DFT results

Formula  System  Method  Remark  Activation barrier from the separately adsorbed reactants [eV]
reaction Ru(acac)2(CO)2* + O* → Ru(acac)(CO)2* + CH3C(O)2CHC(CH3)O* on Ru(10-15)  acac: acetylacetonate  r2SCAN+rVV10//rev-vdW-DF2  the same calculation in rev-vdW-DF2 missed its lab check; a much lower path may exist; DFT didn't follow the whole path  1.50
CH₃CH₂C(O)CHCHCCH* + O* → CH₃CHC(O)CHCHCCH* + OH* on Mo(110)  -  RPBE//rev-vdW-DF2  the barrier may be too low, as DFT didn't follow the whole path  1.74
reaction Me-amd* + O* → CH3NC(CH3)NCH2* + OH* on Ir(111)  Me-amd: N,N'-dimethylacetamidinate  optB88-vdW//rev-vdW-DF2  the same calculation in rev-vdW-DF2 missed its lab check  1.31